[DFT (r2SCAN)] Ti5Al2C3 (titanium aluminum carbide) (space group R-3m, no. 166), (0001)-plane biaxial strain: -1.5%: electronic density of states near the Fermi level (within about 0.2 eV) = 0.300 states/eV per atom, energy difference ΔE with respect to the unstrained lattice = 7.848 meV atom⁻¹, average of the two in-plane principal stresses (tension taken as positive) = -6.328 GPa
[DFT (PBE)] NbTaSiGe (space group Pmm2, no. 25), external pressure of 16 GPa: electronic density of states near the Fermi level (within about 0.2 eV) = 0.368 states/eV per atom
[DFT-LDA] SnPtSe4 (tin platinum selenide) (space group C2/m, no. 12), (100)-plane biaxial strain: +1.2%: electronic density of states near the Fermi level (within about 0.2 eV) = 0.186 states/eV per atom
[r2SCAN+SOC] Si3CGe2 (space group P3m1, no. 156): electronic density of states near the Fermi level (within about 0.2 eV) = 0.085 states/eV per atom
[PBE+D3(BJ)] NbSTe (space group P63mc, no. 186): electronic density of states near the Fermi level (within about 0.2 eV) = 1.103 states/eV per atom
[DFT (PBEsol)] SrZrNi4P4 (strontium zirconium nickel phosphide) (space group C2/m, no. 12), external pressure of 9 GPa: electronic density of states near the Fermi level (within about 0.2 eV) = 0.311 states/eV per atom
[DFT (PBE)] intermetallic Mn2Fe3PdNi4 (space group P4mm, no. 99), +1.5% strain along [110], no Poisson relaxation: electronic density of states near the Fermi level (within about 0.2 eV) = 0.797 states/eV per atom, spin polarization near the Fermi level = -53.73 %, largest atomic spin magnetic moment = 3.565 Bohr magnetons, energy difference ΔE with respect to the unstrained lattice = 1.876 meV atom⁻¹, axial stress under uniaxial loading (tensile positive) = 3.185 GPa
[rSCAN] intermetallic PtBi2 (space group I4/mmm, no. 139): electronic density of states near the Fermi level (within about 0.2 eV) = 0.409 states/eV per atom, avg. Fermi velocity v_F = 8.275 10⁵ m/s
[DFT (PBE)] Sn2C (space group Imma): electronic density of states near the Fermi level (within about 0.2 eV) = 0.412 states/eV per atom
[DFT (PBE)] intermetallic SrEuAl8 (space group Cmmm, no. 65), (001)-plane biaxial strain: -1.5% (remark: doubtful): electronic density of states near the Fermi level (within about 0.2 eV) = 0.337 states/eV per atom, spin polarization near the Fermi level = 24.81 %
[DFT-LDA] FeBN2 (space group P-3m1, no. 164), external pressure of 4 GPa: electronic density of states near the Fermi level (within about 0.2 eV) = 0.456 states/eV per atom
[DFT (PBEsol)] TaGe (tantalum germanide) (space group F-43m, no. 216): electronic density of states near the Fermi level (within about 0.2 eV) = 0.822 states/eV per atom, avg. Fermi velocity v_F = 3.844 10⁵ m/s, stiffness matrix element C11 = 99.56 GPa, stiffness matrix element C12 = 90.72 GPa, stiffness matrix element C44 = -16.93 GPa
[DFT (r2SCAN)] AuBiO2 (gold bismuth oxide) (space group P4mm, no. 99) (remark: doubtful): electronic density of states near the Fermi level (within about 0.2 eV) = 0.116 states/eV per atom
[DFT (PBEsol)] ZrRuSi (zirconium ruthenium silicide) (space group P-62m, no. 189), (11-20)-plane biaxial strain: +3%: electronic density of states near the Fermi level (within about 0.2 eV) = 0.455 states/eV per atom, energy difference ΔE with respect to the unstrained lattice = 28.96 meV atom⁻¹, average of the two in-plane principal stresses (tension taken as positive) = 9.712 GPa
[DFT (PBEsol)] VRuSi (vanadium ruthenium silicide) (space group F-43m, no. 216): electronic density of states near the Fermi level (within about 0.2 eV) = 1.485 states/eV per atom, avg. Fermi velocity v_F = 2.312 10⁵ m/s, unscreened plasma energy averaged over polarisation directions = 4.330 eV, ρ × λ (directional average) = 7.392 10⁻¹⁶ Ω m², G_VRH = 38.61 GPa, VRH-averaged elastic modulus E = 108.8 GPa
[DFT (PBEsol)] intermetallic Fe3Co2Ni (space group P4/mmm, no. 123), strained +3.6% in shear between [100] and [001]: electronic density of states near the Fermi level (within about 0.2 eV) = 1.051 states/eV per atom, spin polarization near the Fermi level = -74.33 %, largest atomic spin magnetic moment = 2.703 Bohr magnetons, energy difference ΔE with respect to the unstrained lattice = 5.775 meV atom⁻¹, σ_shear = 4.689 GPa
[DFT (r2SCAN)] VMoN2 (vanadium molybdenum nitride) (space group P-3m1, no. 164): electronic density of states near the Fermi level (within about 0.2 eV) = 0.481 states/eV per atom, avg. Fermi velocity v_F = 4.898 10⁵ m/s
[DFT (r2SCAN)] LiSnS3 (space group P4mm): electronic density of states near the Fermi level (within about 0.2 eV) = 0.356 states/eV per atom
[DFT (PBEsol)] intermetallic Cu3Sn (space group P63/mmc, no. 194), -1.5% strain applied along the [1-100] axis (remark: doubtful): electronic density of states near the Fermi level (within about 0.2 eV) = 0.284 states/eV per atom
[LDA (VWN)] Cr3C2N (space group P-62m, no. 189), (0001)-plane biaxial strain: +1.6% (remark: doubtful): electronic density of states near the Fermi level (within about 0.2 eV) = 0.400 states/eV per atom
[DFT (r2SCAN)] ZrHf4N5 (zirconium hafnium nitride) (space group R-3m, no. 166): electronic density of states near the Fermi level (within about 0.2 eV) = 0.303 states/eV per atom
[DFT-LDA] SnWS4 (space group P2/m), on the lattice of SnWSe4 (remark: doubtful): electronic density of states near the Fermi level (within about 0.2 eV) = 0.212 states/eV per atom
[r2SCAN+rVV10] intermetallic Fe2Co3Ag3 (space group P4mm, no. 99), +0.75% strain applied along the [001] axis: electronic density of states near the Fermi level (within about 0.2 eV) = 0.634 states/eV per atom, largest atomic spin magnetic moment = 3.130 Bohr magnetons
[PW91] MnFeNi (space group P3m1): electronic density of states near the Fermi level (within about 0.2 eV) = 1.260 states/eV per atom, avg. Fermi velocity v_F = 2.826 10⁵ m/s
[DFT (PBEsol)] CoPt2NiGe4 (space group Pm), +0.8% uniaxial strain along [100]: electronic density of states near the Fermi level (within about 0.2 eV) = 0.354 states/eV per atom, energy difference ΔE with respect to the unstrained lattice = 0.410 meV atom⁻¹, axial stress under uniaxial loading (tensile positive) = 1.034 GPa
[DFT (r2SCAN)] Ni2AsSb (space group P-6m2, no. 187), -1.5% strain applied along the [11-20] axis: electronic density of states near the Fermi level (within about 0.2 eV) = 0.448 states/eV per atom, avg. Fermi velocity v_F = 6.350 10⁵ m/s, energy difference ΔE with respect to the unstrained lattice = 1.497 meV atom⁻¹, axial stress under uniaxial loading (tensile positive) = -1.962 GPa
[DFT (PBEsol)] RhCo (space group P3m1), +2.4% biaxial strain in the (0001) plane, other dimensions held: electronic density of states near the Fermi level (within about 0.2 eV) = 1.381 states/eV per atom, avg. Fermi velocity v_F = 2.790 10⁵ m/s, spin polarization near the Fermi level = -11.87 %, largest atomic spin magnetic moment = 1.699 Bohr magnetons, energy difference ΔE with respect to the unstrained lattice = 25.35 meV atom⁻¹, average of the two in-plane principal stresses (tension taken as positive) = 13.16 GPa
[BLYP] TiZrSe2Te2, sheet, on the lattice of HfZrSe2Te2 (remark: doubtful): electronic density of states near the Fermi level (within about 0.2 eV) = 0.176 states/eV per atom
[DFT-LDA] YTi2S4I (space group P4/mmm, no. 123): electronic density of states near the Fermi level (within about 0.2 eV) = 0.490 states/eV per atom
[DFT-LDA] Co2GePd2Si5 (space group P4mm, no. 99): electronic density of states near the Fermi level (within about 0.2 eV) = 0.523 states/eV per atom
[DFT (PBEsol)] ZrSnTe4, sheet: electronic density of states near the Fermi level (within about 0.2 eV) = 0.343 states/eV per atom
[PBE+D3] Bi4O3Te3 (space group C2, no. 5): electronic density of states near the Fermi level (within about 0.2 eV) = 0.057 states/eV per atom